r2SCAN+rVV10 gives the etch step *AlCl + HF(g) → *AlCl-F + H (on 1 O) (HF splitting its H-F bond) on chlorinated α-Al2O3(0001), with 5.1 terminal Cl and 5.1 bridging OH per nm² (1.37 nm² cell) (remark: the saddle may be that of another motion; charges from the smooth valence density) a transition-state Bader charge summed over all atoms of the incoming gas of -0.05 e.
r2SCAN+rVV10 gives the etch step SOCl2(g) → Cl (on 1 Al) + SOCl (on 1 Al and 1 N), with the surface's Al-N formed, and Al-N parted (SOCl2 breaking its S-Cl bond) on (10-10) face of AlN with no preadsorbed species (simulation box with 0.93 nm² in-plane area) (remark: a lower product lies off this path; crowded by its periodic images; charges from the smooth valence density) a total Bader charge of the gas-derived atoms in the adsorbed product state of -0.61 e.
r2SCAN+rVV10 gives the etch step (*O)3SiF + HF(g) → (*O)2SiF2 + *OH (HF breaking the Si-O back bond) on α-quartz SiO2(10-10) with 7.6 vicinal silanols per 100 Å² (simulation box with 1.31 nm² in-plane area) (remark: charges from the smooth valence density) a transition-state Bader charge summed over all atoms of the incoming gas of -0.11 e and a total Bader charge of the gas-derived atoms in the adsorbed product state of -0.17 e.
r2SCAN+rVV10 predicts that the etch step (*N)2(*NH)SiCl + HCl(g) → (*N)(*NH)SiCl2 + *NH (HCl breaking the Si-N back bond (to *N)) on NH2/NH-terminated β-Si3N4(0001) (6.0 NH2/nm², 6.0 NH/nm²) (simulation box with 1.50 nm² in-plane area) (remark: charges from the smooth valence density) has a total Bader charge of the gas-derived atoms in the adsorbed product state of -0.29 e.
r2SCAN+rVV10 predicts that the etch step CH2F2(g) → CH2F (on 1 O) + F (on 2 Ga), with the surface's O-Ga formed (CH2F2 breaking its C-F bond) on adsorbate-free β-Ga2O3(010) (simulation box with 1.37 nm² in-plane area) (remark: the surface is metastable, as it has a lower form; charges from the smooth valence density) has a transition-state Bader charge summed over all atoms of the incoming gas of -0.06 e and a total Bader charge of the gas-derived atoms in the adsorbed product state of -0.17 e.
r2SCAN+rVV10 predicts that the etch step *GaF2 + F2(g) → *GaF2-F + F (on 1 P), where F is shared with Ga (F2 splitting its F-F bond; once the site has reacted with 2 F2) on (110) face of GaP with no preadsorbed species (simulation box with 1.25 nm² in-plane area) (remark: the molecule first splits at other atoms; the saddle covers only a later part of the step; charges from the smooth valence density) has a transition-state Bader charge summed over all atoms of the incoming gas of -1.54 e.